DFT results

At the PBEsol level, ScRhGe (space group P-62m) shows a formation enthalpy of -1.04 eV atom⁻¹.
At the HSE06 level, ordered Cd0.5Mg0.5S0.25Se0.75 (space group P3m1) shows a formation enthalpy of -1.10 eV atom⁻¹.